Simulation summary

r2SCAN predicts that Al replacing Ge next to F replacing O (Al_{Ge}–F_{O}) in rutile germanium oxide (P4₂/mnm) has an Eb (Al_{Ge}⁻ + F_{O}⁺ -> (Al_{Ge}-F_{O})⁰, energy released on pairing) of 0.69 eV.

HSE06 gives the (111̄) surface plane of monoclinic Ba₂NdBiO₆ (C2/m) (Ba₂O termination above O, from the bulk band edges) (remark: 4f levels left out) an ionisation energy of 5.02 eV.

DD-RSH-CAM predicts that W replacing Hf (W_{Hf}) in ferroelectric orthorhombic hafnium dioxide (remark: further charges may be stable) has a ZPL (h⁺ capture at q = 0) of 3.63 eV, a Franck-Condon shift dFC for capture of a hole by a center of charge 0 of 1.02 eV, a ⟨ħω⟩ (h⁺ capture, initial q = 0) of 76 meV, a lower limit on the Huang–Rhys factor for hole capture by a center of charge 0 of 13.4, a classical barrier height Eb for nonradiative h⁺ capture at q = 0 of 1.67 eV and an emission peak energy for radiative hole capture in charge state 0 of 2.61 eV.

r2SCAN with HSE06 band edges predicts that S on N's site in Li8N2Se (I41md) has a trap level Et − Ev (0/+) of 2.99 eV and a trap depth Ec − Et (0/+) of 0.01 eV.